Computed values

Al₂Mo₅W (P4̄m2, No. 115), Mn dopant on a W site, substituted fraction x = 1/4
functional: r2SCAN+rVV10
substitution energy E_sub: 0.7 eV

Ti₃V₈Zr (P3m1, No. 156), Fe dopant on a vanadium site (site 1 of 4), substituted fraction x = 1/24
functional: r2SCAN
substitution energy E_sub: -0.9 eV

Pd8Zn2P (P4/mmm), Hg substituting for Zn, 1 in 8
functional: PET-OMAD-S (machine-learned potential)
substitution energy E_sub: 0.7 eV

Bi₂SbSr₄ (I4̄2d, No. 122), Sn dopant on a Sb site, substituted fraction x = 1/4
functional: vdW-DF3-opt1
remark: doubtful: it includes the strain energy of another functional's geometry
substitution energy E_sub: 1.3 eV

Zn₃Zr (Pm3̄m, No. 221), Ta dopant on a Zr site, substituted fraction x = 1/8
functional: optB88-vdW
remark: doubtful: it includes the strain energy of another functional's geometry
substitution energy E_sub: 1.0 eV

B₂Nb₃ (P4/mbm, No. 127), N dopant on a B site, substituted fraction x = 1/12
functional: PBEsol
substitution energy E_sub: 0.9 eV

Co₇Ir (Fm3̄m, No. 225), Cu dopant on a Co site (next to 12 Co), substituted fraction x = 1/28
functional: SevenNet-0 (machine-learned potential)
substitution energy E_sub: 0.2 eV

Mg₂N₃P (Cmc2₁, No. 36), Se dopant on a P site, substituted fraction x = 1/6
functional: LDA
remark: doubtful: it includes the strain energy of another functional's geometry
substitution energy E_sub: 7.6 eV

AlB4P3As2 (R3m), Sb substituting for P (site 1 of 3), 1 in 12
functional: HSE06
remark: doubtful: it includes the strain energy of another functional's geometry
substitution energy E_sub: 1.6 eV

TlSe-type GaInTe₂, Cu dopant on a Ga site, substituted fraction x = 1/8
functional: PBEsol
substitution energy E_sub: 1.0 eV

delta′-strontium metasilicate, Se dopant on an O site (site 3 of 6), substituted fraction x = 1/24
functional: MS1
remark: doubtful: it includes the strain energy of another functional's geometry
substitution energy E_sub: 5.0 eV

Mg2Rh3In (P4/mmm), Sn substituting for In, 1 in 4
functional: HSE06
remark: doubtful: it includes the strain energy of another functional's geometry
substitution energy E_sub: -0.6 eV

SrN (C2/m), O substituting for N (6-fold site), 1 in 16
functional: r2SCAN
substitution energy E_sub: -4.6 eV

cubic lutetium pyrogermanate, Al dopant on a Ge site, substituted fraction x = 1/8
functional: PET-OMat-S (machine-learned potential)
substitution energy E_sub: -2.2 eV

Ag₆SnZn₆ (C2/m, No. 12), Mg dopant on a Zn site (site 1 of 2), substituted fraction x = 1/12
functional: LDA
remark: doubtful: it includes the strain energy of another functional's geometry
substitution energy E_sub: -0.1 eV

HfTi7C2N2 (Pmm2), O substituting for N (next to 2 Hf and 4 Ti), 1 in 6
functional: SevenNet-0 (machine-learned potential)
substitution energy E_sub: -0.4 eV

Au₂MgSn (P4/mmm, No. 123), In dopant on an Au site, substituted fraction x = 1/16
functional: PBEsol
substitution energy E_sub: 0.8 eV

P₂Rb₂Se₆Zn (P1̄, No. 2), Cl dopant on a Se site (site 5 of 6), substituted fraction x = 1/24
functional: HSE06
remark: doubtful: it includes the strain energy of another functional's geometry
substitution energy E_sub: 0.1 eV

Na₂SbScTe₄ (P2/m, No. 10), Ti dopant on a Sb site, substituted fraction x = 1/4
functional: PBEsol
substitution energy E_sub: -1.1 eV

AsGa₂In₄Sb₅ (P3m1, No. 156), Pb dopant on an In site (site 2 of 4), substituted fraction x = 1/12
functional: MACE-MPA-0 (machine-learned potential)
substitution energy E_sub: 0.7 eV

Pd₂₀Te₇ (R3̄, No. 148), I dopant on a Te site (12-fold site), substituted fraction x = 1/14
functional: PET-OMat-S (machine-learned potential)
substitution energy E_sub: 1.3 eV

AgIn₂Nb (P4/mmm, No. 123), Mg dopant on an Ag site, substituted fraction x = 1/8
functional: r2SCAN
substitution energy E_sub: 0.0 eV

wurtzite-stannite CdCu₂S₄Si, As dopant on a S site (site 1 of 3), substituted fraction x = 1/16
functional: LDA
remark: doubtful: it includes the strain energy of another functional's geometry
substitution energy E_sub: 1.9 eV

Ga₄MgV₂ (I4/mmm, No. 139), Mo dopant on a vanadium site, substituted fraction x = 1/8
functional: PBEsol
remark: doubtful: the cells may be in different spin or electronic states, so their differences needn't come from the stated change
substitution energy E_sub: 0.2 eV